Calculated properties

r2SCAN predicts that sodium antimonate (space group R-3c) has a density of 5.60 g/cm³, an energy above competing phases of 61 meV/atom and a cohesive energy of 4.16 eV/atom. In experiments on NaSbO3 (brizziite, R-3), the density is 4.95 g/cm³ (calculated from X-ray cell).
r2SCAN predicts that quaternary Heusler MnCoRhSn (space group F-43m) has a density of 9.64 g/cm³, an energy above competing phases of 3 meV/atom, a cohesive energy of 4.53 eV/atom and a states at Fermi level of 0.30 per eV per atom.
PBEsol gives ThSb3N (space group P4/nmm) a density of 8.11 g/cm³, an energy above competing phases of 61 meV/atom and a states at Fermi level of 0.33 per eV per atom.
r2SCAN gives W2Be3Si (space group P63/mmc) a density of 10.74 g/cm³, an energy above competing phases of 24 meV/atom, a cohesive energy of 5.63 eV/atom and a states at Fermi level of 0.26 per eV per atom.
r²SCAN+rVV10 predicts that Rb2InI3F2 (space group P4/mmm) has a density of 4.53 g/cm³, an energy above competing phases of 54 meV/atom and a cohesive energy of 3.16 eV/atom.
HSE06 predicts that Ho3Pa3Hf2O16 (space group Im-3m) has a density of 10.23 g/cm³ and an energy above competing phases of 58 meV/atom.
r²SCAN+rVV10 gives HfBi2 (space group I4/mmm) a density of 11.75 g/cm³, a cohesive energy of 4.06 eV/atom and a states at Fermi level of 0.487 per eV per atom.
r²SCAN+rVV10 gives BiInO2(OH)2 (space group Cm) a density of 6.45 g/cm³, an energy above competing phases of 111 meV/atom and a cohesive energy of 3.99 eV/atom.
r2SCAN predicts that HfCoPt6 (space group Fm-3m) has a density of 19.01 g/cm³, an energy above competing phases of 41 meV/atom, a cohesive energy of 6.25 eV/atom and a states at Fermi level of 0.74 per eV per atom.
r2SCAN gives beryllium carbonate (space group P4122) a density of 2.27 g/cm³, an energy above competing phases of -50 meV/atom and a cohesive energy of 6.05 eV/atom.
r2SCAN predicts that HfSe2S (space group P21/m) has a density of 6.60 g/cm³, an energy above competing phases of 6 meV/atom and a cohesive energy of 4.85 eV/atom.
r2SCAN predicts that LiVO(P2O7) (space group P21/c) has a density of 2.63 g/cm³, an energy above competing phases of 40 meV/atom and a cohesive energy of 5.38 eV/atom.
r2SCAN gives Nb3In2C2 (space group P-3m1) a density of 7.97 g/cm³, an energy above competing phases of 3 meV/atom, a cohesive energy of 6.12 eV/atom and a states at Fermi level of 0.37 per eV per atom.
HSEsol gives CuAg7In24As16Se16 (space group P-42m) a density of 5.73 g/cm³ and an energy above competing phases of 8 meV/atom.
r²SCAN+rVV10 predicts that Na3InSb2 (space group Ibam) has a density of 4.02 g/cm³, an energy above competing phases of 38 meV/atom and a cohesive energy of 2.41 eV/atom.
r2SCAN predicts that Ba3CaTi4O12 (space group Im-3m) has a density of 5.59 g/cm³, an energy above competing phases of 32 meV/atom and a cohesive energy of 6.44 eV/atom.
r2SCAN gives Ho2Ti2O7 (space group Fd-3m) (no spin) a density of 7.02 g/cm³. In experiments on Ho2Ti2O7 (Fd-3m), the density is 6940 kg/m³.
r2SCAN predicts that BaAg2SiO4 (space group I222) has a density of 6.28 g/cm³, an energy above competing phases of 64 meV/atom and a cohesive energy of 4.98 eV/atom.
r2SCAN gives Mg12Ni5Ti2O21 (space group C2) a density of 4.41 g/cm³, an energy above competing phases of 56 meV/atom and a cohesive energy of 5.36 eV/atom.
r2SCAN predicts that CoRh2Zn (space group P4/mmm) has a density of 10.38 g/cm³ and an energy above competing phases of 15 meV/atom.
r2SCAN gives Ba2TaSbO6 (space group R3) a density of 6.91 g/cm³, an energy above competing phases of 110 meV/atom and a cohesive energy of 5.90 eV/atom.
r²SCAN+rVV10 predicts that In33Bi31O (space group Pm) has a density of 8.69 g/cm³, an energy above competing phases of 34 meV/atom, a cohesive energy of 2.66 eV/atom and a states at Fermi level of 0.23 per eV per atom.
r²SCAN+D4 gives NbTeSeBr2 (space group P-1) a density of 5.32 g/cm³.
r2SCAN gives Ra2Hf6N9 (space group P-1) a density of 10.60 g/cm³, an energy above competing phases of -13 meV/atom, a cohesive energy of 6.65 eV/atom and a states at Fermi level of 0.21 per eV per atom.